We ran r²SCAN on Ir₂LaTi₂ [I4/mmm] and found that its bulk modulus K is 142 GPa.